Computed values

[r2SCANh] CaMg17Zn18Se18S18 (P3m1, #156): volume = 22.9 Å^3/atom